First-principles data

With PBEsol (partly with r²SCAN force constants) + T-matrix and Boltzmann transport, we obtain for indium-site arsenic (As_In) in indium monophosphide (1 × 10²⁰ cm⁻³ defects in the +1 charge state, 1 unpaired electron each, excluding scattering by free carriers) (remark: the same calculation in r2SCAN missed its lab check on dopants that give free carriers; leaves out scattering by the defect's spin or reorientation; from a small supercell, whose images affect the defect strongly) a mean phonon-defect scattering rate from the mass change alone (0.5 THz) of 0.0072 ns⁻¹, a mean phonon-defect scattering rate from the mass change alone (1 THz) of 0.16 ns⁻¹, a mean phonon-defect scattering rate from the mass change alone (1.5 THz) of 1.7 ns⁻¹, a mean phonon-defect scattering rate from the mass change alone (2 THz) of 13 ns⁻¹ and a mean phonon-defect scattering rate from the mass change alone (3 THz) of 11 ns⁻¹.
With r²SCAN + T-matrix and Boltzmann transport, we obtain for silicon-site strontium (Sr_Si) in zinc blende Ge₀.₅Si₀.₅ (ordered structure, neutral defect, Sr relaxed off-site, resembling an interstitial–vacancy pair, defect concentration 1×10²⁰ cm⁻³) (remark: this method missed its lab check; rough, as its electronic state depends on the k-points; the real, disordered material conducts heat much less well; rough, as an atom is too loosely held to be harmonic; sensitive to a small gap between the defect's levels) a mean phonon-defect scattering rate from the mass change alone (0.5 THz) of 0.0067 ns⁻¹, a mean phonon-defect scattering rate from the mass change alone (1 THz) of 0.12 ns⁻¹, a mean phonon-defect scattering rate from the mass change alone (1.5 THz) of 0.84 ns⁻¹, a mean phonon-defect scattering rate from the mass change alone (2 THz) of 5.0 ns⁻¹, a mean phonon-defect scattering rate from the mass change alone (3 THz) of 35 ns⁻¹ and a mean phonon-defect scattering rate from the mass change alone (4 THz) of 16 ns⁻¹.
With HSE06 (partly with r²SCAN force constants) + T-matrix and Boltzmann transport, we obtain for substitutional cobalt (Co_Ge) in germanium (charge-neutral paramagnetic centers with 1 unpaired electron, N_def = 1×10^20 cm^-3) (remark: the same calculation in r2SCAN missed its lab check; leaves out scattering by the defect's spin or reorientation; from a small supercell, whose images affect the defect strongly) a mean phonon-defect scattering rate from the mass change alone (0.5 THz) of 0.00037 ns⁻¹, a mean phonon-defect scattering rate from the mass change alone (1 THz) of 0.0065 ns⁻¹, a mean phonon-defect scattering rate from the mass change alone (1.5 THz) of 0.043 ns⁻¹, a mean phonon-defect scattering rate from the mass change alone (2 THz) of 0.33 ns⁻¹, a mean phonon-defect scattering rate from the mass change alone (3 THz) of 1.4 ns⁻¹ and a mean phonon-defect scattering rate from the mass change alone (4 THz) of 0.99 ns⁻¹.
Calculations on gallium-site antimony (Sb_Ga) in IGZO in R3m, no. 160 (ordered model, charge q = 0, n_def = 1×10²⁰ cm⁻³) with r²SCAN + T-matrix and Boltzmann transport (remark: this method missed its lab check; the real, disordered material conducts heat much less well; rough, as an atom is too loosely held to be harmonic) yield a mean phonon-defect scattering rate from the mass change alone (1.5 THz) of 0.36 ns⁻¹.
With HSE06 (partly with r²SCAN force constants) + T-matrix and Boltzmann transport, we obtain for boron-site molybdenum (Mo_B) in zinc blende boron monophosphide (charge-neutral paramagnetic centers with 1 unpaired electron, N_def = 1×10^20 cm^-3) (remark: the same calculation in r2SCAN missed its lab check; leaves out scattering by the defect's spin or reorientation; rough, as its electronic state depends on the k-points; the force constants are rough) a mean phonon-defect scattering rate from the mass change alone (1.5 THz) of 0.29 ns⁻¹, a mean phonon-defect scattering rate from the mass change alone (2 THz) of 1.1 ns⁻¹, a mean phonon-defect scattering rate from the mass change alone (3 THz) of 9.2 ns⁻¹, a mean phonon-defect scattering rate from the mass change alone (4 THz) of 79 ns⁻¹, a mean phonon-defect scattering rate from the mass change alone (6 THz) of 180 ns⁻¹ and a mean phonon-defect scattering rate from the mass change alone (8 THz) of 80 ns⁻¹.
Calculations on oxygen-site selenium (Se_O) in β-gallium sesquioxide in C2/m, no. 12 (O site of threefold coordination with two octahedrally coordinated Ga neighbors, +2 charge state, Se displaced off the site, without scattering by free carriers, defect density 1×10^20 cm^-3) with PBEsol (partly with r²SCAN force constants) + T-matrix and Boltzmann transport (remark: the same calculation in r2SCAN missed its lab check on dopants that give free carriers) yield a mean phonon-defect scattering rate from the mass change alone (1.5 THz) of 0.45 ns⁻¹, a mean phonon-defect scattering rate from the mass change alone (2 THz) of 2.1 ns⁻¹, a mean phonon-defect scattering rate from the mass change alone (3 THz) of 31 ns⁻¹, a mean phonon-defect scattering rate from the mass change alone (4 THz) of 26 ns⁻¹ and a mean phonon-defect scattering rate from the mass change alone (6 THz) of 26 ns⁻¹.
With HSE06 (partly with r²SCAN force constants) + T-matrix and Boltzmann transport, we obtain for hafnium-site manganese (Mn_Hf) in monoclinic hafnium(IV) oxide in P2₁/c, no. 14 (defect conc. 1E20/cm3, q = -2, 5 unpaired e⁻, excl. free-carrier scattering) (remark: the same calculation in r2SCAN missed its lab check on dopants that give free carriers; leaves out scattering by the defect's spin or reorientation; the host's anharmonic force constants fit less well than usual) a mean phonon-defect scattering rate from the mass change alone (1.5 THz) of 0.50 ns⁻¹, a mean phonon-defect scattering rate from the mass change alone (2 THz) of 1.6 ns⁻¹, a mean phonon-defect scattering rate from the mass change alone (3 THz) of 9.9 ns⁻¹, a mean phonon-defect scattering rate from the mass change alone (4 THz) of 33 ns⁻¹, a mean phonon-defect scattering rate from the mass change alone (6 THz) of 47 ns⁻¹ and a mean phonon-defect scattering rate from the mass change alone (8 THz) of 31 ns⁻¹.
With PBEsol (partly with r²SCAN force constants) + T-matrix and Boltzmann transport, we obtain for Cd on In's site in zinc-blende InAs in F-43m (charge -1, no free-carrier scattering, 1e20 defects/cm³) (remark: the same calculation in r2SCAN missed its lab check on dopants that give free carriers; the host's gap nearly or wholly closes in this functional) a mean phonon-defect scattering rate from the mass change alone (0.5 THz) of 3.5e-05 ns⁻¹, a mean phonon-defect scattering rate from the mass change alone (1 THz) of 0.0013 ns⁻¹, a mean phonon-defect scattering rate from the mass change alone (1.5 THz) of 0.029 ns⁻¹ and a mean phonon-defect scattering rate from the mass change alone (2 THz) of 0.024 ns⁻¹.
Calculations on antimony-site nitrogen (N_Sb) in aluminium antimonide (1 × 10²⁰ cm⁻³ defects in the -1 charge state, 1 unpaired electron each, excluding scattering by free carriers) with r²SCAN + T-matrix and Boltzmann transport (remark: this method missed its lab check on dopants that give free carriers; leaves out scattering by the defect's spin or reorientation) yield a mean phonon-defect scattering rate from the mass change alone (0.5 THz) of 0.050 ns⁻¹, a mean phonon-defect scattering rate from the mass change alone (1 THz) of 0.79 ns⁻¹, a mean phonon-defect scattering rate from the mass change alone (1.5 THz) of 4.6 ns⁻¹, a mean phonon-defect scattering rate from the mass change alone (2 THz) of 17 ns⁻¹ and a mean phonon-defect scattering rate from the mass change alone (3 THz) of 78 ns⁻¹.
Calculations on magnesium-site palladium (Pd_Mg) in magnesium monoxide (net charge +2 per defect, number density 1 x 10^20/cm^3, scattering by free charge carriers excluded) with r²SCAN + T-matrix and Boltzmann transport (remark: this method missed its lab check on dopants that give free carriers) yield a mean phonon-defect scattering rate from the mass change alone (2 THz) of 1.6 ns⁻¹, a mean phonon-defect scattering rate from the mass change alone (3 THz) of 17 ns⁻¹, a mean phonon-defect scattering rate from the mass change alone (4 THz) of 220 ns⁻¹, a mean phonon-defect scattering rate from the mass change alone (6 THz) of 82 ns⁻¹, a mean phonon-defect scattering rate from the mass change alone (8 THz) of 30 ns⁻¹ and a mean phonon-defect scattering rate from the mass change alone (12 THz) of 21 ns⁻¹.